DFT results

1. KCu₃Te₂ (C2/m, monoclinic): DFT-r2SCAN E_form -0.40 eV per atom
2. AgTiO(BO₃) (P6₃, hexagonal): DFT-r2SCAN volume per atom 13.1 Å³/atom
3. CsNa₂Sb (Fm3̄m, cubic): DFT-PBE net spin moment 0.00 μB/atom
4. BaHg₄In₂Ge₂ (P4/mmm, tetragonal): DFT-PBEsol volume per atom 24.7 Å³/atom
5. Lu₄Nb₃O₁₂(AsO₄) (C2, monoclinic): DFT-r2SCAN volume per atom 11.8 Å³/atom
6. KNb₃O₇ (Pmmm, orthorhombic), wavelength: 633, thickness: 200: PBEsol, from the optical spectrum intraband plasma energy ħω_p 4.16 eV
7. Li2HgBeF6 (C2): DFT-r2SCAN volume per atom 13.4 Å³/atom
8. BaAg2Te2 (Pnma): DFT-HSE06 calculated VBM–CBM gap 1.47 eV
9. KNaTeO₄ (Pmc2₁, orthorhombic): r²SCAN, of the electrons alone, at long wavelengths n 1.703, double refraction 0.243
10. RbBr2 (C2/m): DFT-r2SCAN clamped-ion permittivity ε∞ computed with the r2SCAN functional 3.39
11. scandium dichloride (P3̄m1, trigonal): DFT-PBEsol volumetric mass density 2.78 g/cm3, DOS at EF 0.54 per eV per atom
12. ThFe5 (P6/mmm): DFT-r2SCAN E_form 0.02 eV per atom